Calculated properties

EDIP (force field) gives 6H-SiC in P63mc an energy relative to the P3m1 structure of 0.00 meV/atom.